Formula; Space group; System; Theory; Remark; Bulk elastic modulus [GPa]; experiment
Si4Ge3C; P-43m, no. 215; -; DFT (PBEsol); -; 95; -
rhombohedral graphite (carbon); R-3m, no. 166; C2/m before relaxation; DFT (LDA); -; 159; C (diamond, Fd-3m): bulk modulus 443 GPa
4H-germanium; -; -; DFT (PBE); -; 59; Ge (Fd-3m): bulk modulus 77 GPa (experimental reference value)
zinc silicon nitride; P3m1, no. 156; -; PBE+D3(BJ); -; 180; -
Y3Sc2InN6; P2/m; -; PET-OMat-S (machine-learned potential); -; 160; -
WMoN2; P-3m1, no. 164; -; SevenNet-l3i5 (machine-learned potential); -; 321; -
Fe7Co; Cmmm, no. 65; -; PET-OMat-S (machine-learned potential); -; 136; -
CaF2-type PtIn2; -; -; DFT (PBEsol); -; 109; -
Ni; Fm-3m; -; DFT (PBEsol); -; 228; bulk modulus 186 GPa (300 K)
CeCuSnH; P-3m1; -; SevenNet-l3i5+D3(BJ) (machine-learned potential); -; 85; -
CuPt-ordered In2PAs; R3m, no. 160; -; PET-OMat-S+D3(BJ) (machine-learned potential); -; 59; -
BaAl2Te4; I422; -; DFT (PBEsol); -; 26; -
ThPt2; Fd-3m, no. 227; fixed ThIr2 cell; DFT (PBEsol); doubtful: differences from other cells or methods may come from unequal k-meshes, smearings or other settings; 239; -
YInGa2O6; R3; -; DFT (PBEsol); -; 177; -
SnSSe; P3m1; on the lattice of GeSSe; PET-MAD-S 1.6+D3(BJ) (machine-learned potential); -; 74; -
TiNi5; F-43m, no. 216; -; MACE-MPA-0 (machine-learned potential); -; 193; -
In5P3As2; R3m, no. 160; -; PET-OMat-S (machine-learned potential); -; 53; -
MnCo2Ni; Pmma, no. 51; -; MEAM (force field); -; 190; -
TiHfCN; P4/mmm, no. 123; -; PET-OMAD-S (machine-learned potential); -; 253; -
Co4NiSi10; Immm, no. 71; -; MACE-MPA-0 (machine-learned potential); -; 192; -
B1 lanthanum monosulfide; -; -; CHGNet 0.3.0 (machine-learned potential); -; 81; bulk modulus 89 GPa
Pt2Ir2SiGe3; Pm, no. 6; -; MACE-MPA-0 (machine-learned potential); -; 180; -
InGaAlP3; P3m1, no. 156; fixed InGaAlAs3 cell; MACE-MPA-0 (machine-learned potential); -; 47; -
InAlO3; R32, no. 155; -; DFT (PBE); -; 186; -
MgHgO2; P3m1, no. 156; -; DFT (PBEsol); -; 100; -
ScAlN2; R-3m, no. 166; -; PET-OMat-S (machine-learned potential); -; 216; -
Co7FeNi8; Fmmm, no. 69; -; MACE-MPA-0 (machine-learned potential); -; 219; -
magnesium metagermanate; Cm, no. 8; -; rigid-ion Morse (force field); -; 138; MgGeO3 (ilmenite structure, R-3): bulk modulus 187 GPa (isothermal, pressure derivative assumed 4, static compression)
TiCo2Ga; P4/mmm, no. 123; -; MACE-MPA-0 (machine-learned potential); -; 173; -
Zr3Mo4CrN8; P3m1, no. 156; -; PET-OMat-S (machine-learned potential); -; 263; -
Bi4AsO4I; C2/m, no. 12; -; MACE-MPA-0 (machine-learned potential); -; 43; -
Ba2SrZr3O9; Pmm2; -; rigid-ion Morse (force field); doubtful; 181; -